Simulation summary

Calculations on HfZrSnSe5Te [#8] with r²SCAN+rVV10+SOC yield an enthalpy of formation of -1.1 eV per atom.

Calculations on RuIr3 [Cmmm] with vdW-DF-cx yield an enthalpy of formation of 0.0 eV per atom.

With DFT (LDA), we obtain for ZnNiGaAl [#99] an enthalpy of formation of -0.2 eV per atom.

With hybrid DFT (HSE06), we obtain for RuCu2 [#164] an enthalpy of formation of 0.2 eV per atom.

Calculations on WTi3C4 [P-6m2] with DFT (r2SCAN) yield an enthalpy of formation of -0.2 eV per atom.

With DFT (LDA), we obtain for NaAg3ZrSe4 [#215] an enthalpy of formation of -0.6 eV per atom.

Calculations on LaRuSi3 [#107] with DFT (LDA) (remark: doubtful: it includes the strain energy of another functional's geometry) yield an enthalpy of formation of -0.7 eV per atom.

With hybrid DFT (HSE06), we obtain for La2RhNiB2N2 [#115] an enthalpy of formation of -1.1 eV per atom.